{"formula": "NiCp2 adsorbed on bare Ru(0001)", "case": "coverage 0.99 per nm², intact", "xc": "r2SCAN+rVV10", "remark": "partly dissociated, with a bond stretched by over 18%", "shortest Ni(adsorbate)-Ru(surface) bond length [angstrom]": 2.35, "shortest C(adsorbate)-Ru(surface) bond length [angstrom]": 2.19, "shortest H(adsorbate)-Ru(surface) bond length [angstrom]": 1.92, "largest change in d(Ni–C) from the free to the adsorbed molecule [angstrom]": 1.492, "largest change in d(C–H) from the free to the adsorbed molecule [angstrom]": 0.064, "largest-magnitude change in C-C bond length on adsorption (signed) [angstrom]": 0.048}